First-principles data

With r2SCAN + spin-orbit coupling, we obtain for conduction-band electrons in tetragonal Hg₂Cd₃SeS₄ (space group I4̄m2, #119) (remark: The undoped crystal's own electrons and holes change the coefficient by 10 μV/K or more up to 10¹⁸ per cm³ at 900 K, and the second set's often at heavier doping and lower temperature too. Those values hang on the gap, and on giving electrons and holes the same relaxation time. r2SCAN usually makes a gap too narrow. HSE06 gives these bands a gap of 0.99 eV) a thermopower at 600 K for a doping level of 1e+18 cm⁻³ of -277 μV K⁻¹ and a thermopower at 600 K for a doping level of 1e+19 cm⁻³ of -120 μV K⁻¹. With r2SCAN + spin-orbit coupling, we obtain for conduction-band electrons in trigonal WMo₂S₆ (space group P3m1, #156) (remark: The undoped crystal's own electrons and holes change the coefficient by 10 μV/K or more up to 10¹⁸ per cm³ at 900 K, and the second set's often at heavier doping and lower temperature too. Those values hang on the gap, and on giving electrons and holes the same relaxation time. r2SCAN usually makes a gap too narrow. HSE06 gives these bands a gap of 1.45 eV) a thermopower at 600 K for a doping level of 1e+18 cm⁻³ of -702 μV K⁻¹, a thermopower at 600 K for a doping level of 1e+19 cm⁻³ of -504 μV K⁻¹, a thermopower at 600 K for a doping level of 1e+20 cm⁻³ of -308 μV K⁻¹ and a thermopower at 600 K for a doping level of 1e+21 cm⁻³ of -128 μV K⁻¹. Calculations on hole-type charge carriers in monoclinic YWN₃ (space group C2/c, #15) with r2SCAN + spin-orbit coupling yield a thermopower at 600 K for a doping level of 1e+18 cm⁻³ of 651 μV K⁻¹, a thermopower at 600 K for a doping level of 1e+19 cm⁻³ of 454 μV K⁻¹, a thermopower at 600 K for a doping level of 1e+20 cm⁻³ of 262 μV K⁻¹ and a thermopower at 600 K for a doping level of 1e+21 cm⁻³ of 122 μV K⁻¹. Calculations on hole-type charge carriers in monoclinic CaZnAs (space group C2/m, #12) with HSE06 + spin-orbit coupling yield a thermopower at 600 K for a doping level of 1e+18 cm⁻³ of 549 μV K⁻¹, a thermopower at 600 K for a doping level of 1e+19 cm⁻³ of 354 μV K⁻¹, a thermopower at 600 K for a doping level of 1e+20 cm⁻³ of 170 μV K⁻¹ and a thermopower at 600 K for a doping level of 1e+21 cm⁻³ of 56 μV K⁻¹. Calculations on conduction-band electrons in triclinic Na₂C₆O₄Br₂·4H₂O (space group P1̄, #2) with HSE06 + spin-orbit coupling (remark: The electrons are so heavy that they may hop rather than move in bands, which the calculation assumes) yield a thermopower at 600 K for a doping level of 1e+18 cm⁻³ of -732 μV K⁻¹, a thermopower at 600 K for a doping level of 1e+19 cm⁻³ of -533 μV K⁻¹, a thermopower at 600 K for a doping level of 1e+20 cm⁻³ of -334 μV K⁻¹ and a thermopower at 600 K for a doping level of 1e+21 cm⁻³ of -126 μV K⁻¹. Calculations on electrons in Zn3Sb4O6F6 (space group I-43m) with r2SCAN + spin-orbit coupling yield a thermopower at 600 K for a doping level of 1e+18 cm⁻³ of -575 μV K⁻¹, a thermopower at 600 K for a doping level of 1e+19 cm⁻³ of -378 μV K⁻¹, a thermopower at 600 K for a doping level of 1e+20 cm⁻³ of -190 μV K⁻¹ and a thermopower at 600 K for a doping level of 1e+21 cm⁻³ of -57 μV K⁻¹. Calculations on conduction-band electrons in monoclinic CuZnGaSe₃ (space group Cm, #8) with r2SCAN + spin-orbit coupling (remark: The undoped crystal's own electrons and holes change the coefficient by 10 μV/K or more up to 10¹⁸ per cm³ at 600 K and up to 10¹⁸ at 900 K, and the second set's often at heavier doping and lower temperature too. Those values hang on the gap, and on giving electrons and holes the same relaxation time. r2SCAN usually makes a gap too narrow. HSE06 gives these bands a gap of 1.17 eV) yield a thermopower at 600 K for a doping level of 1e+18 cm⁻³ of -271 μV K⁻¹, a thermopower at 600 K for a doping level of 1e+19 cm⁻³ of -128 μV K⁻¹ and a thermopower at 600 K for a doping level of 1e+20 cm⁻³ of -67 μV K⁻¹. With HSE06 + spin-orbit coupling, we obtain for holes in Zn2SnGeAs4 (space group I-4) a thermopower at 600 K for a doping level of 1e+18 cm⁻³ of 544 μV K⁻¹, a thermopower at 600 K for a doping level of 1e+19 cm⁻³ of 348 μV K⁻¹, a thermopower at 600 K for a doping level of 1e+20 cm⁻³ of 176 μV K⁻¹ and a thermopower at 600 K for a doping level of 1e+21 cm⁻³ of 72 μV K⁻¹. Calculations on electrons in Rb2SrP2O7 (space group C2/c) with r2SCAN + spin-orbit coupling yield a thermopower at 600 K for a doping level of 1e+18 cm⁻³ of -492 μV K⁻¹, a thermopower at 600 K for a doping level of 1e+19 cm⁻³ of -297 μV K⁻¹ and a thermopower at 600 K for a doping level of 1e+20 cm⁻³ of -122 μV K⁻¹. With r2SCAN + spin-orbit coupling, we obtain for hole-type charge carriers in monoclinic Cu₂SiS₃ (space group Cc, #9) a thermopower at 600 K for a doping level of 1e+18 cm⁻³ of 736 μV K⁻¹, a thermopower at 600 K for a doping level of 1e+19 cm⁻³ of 538 μV K⁻¹, a thermopower at 600 K for a doping level of 1e+20 cm⁻³ of 342 μV K⁻¹ and a thermopower at 600 K for a doping level of 1e+21 cm⁻³ of 160 μV K⁻¹. With HSE06 + spin-orbit coupling, we obtain for hole-type charge carriers in triclinic calcium disulfate (CaS₂O₇) (space group P1̄, #2) (remark: The holes are so heavy that they may hop rather than move in bands, which the calculation assumes) a thermopower at 600 K for a doping level of 1e+18 cm⁻³ of 809 μV K⁻¹, a thermopower at 600 K for a doping level of 1e+19 cm⁻³ of 610 μV K⁻¹, a thermopower at 600 K for a doping level of 1e+20 cm⁻³ of 412 μV K⁻¹ and a thermopower at 600 K for a doping level of 1e+21 cm⁻³ of 215 μV K⁻¹. Calculations on conduction-band electrons in rhombohedral ZnAl₄As₄Se (space group R3m, #160) with HSE06 + spin-orbit coupling yield a thermopower at 600 K for a doping level of 1e+18 cm⁻³ of -561 μV K⁻¹, a thermopower at 600 K for a doping level of 1e+19 cm⁻³ of -364 μV K⁻¹, a thermopower at 600 K for a doping level of 1e+20 cm⁻³ of -178 μV K⁻¹ and a thermopower at 600 K for a doping level of 1e+21 cm⁻³ of -47 μV K⁻¹.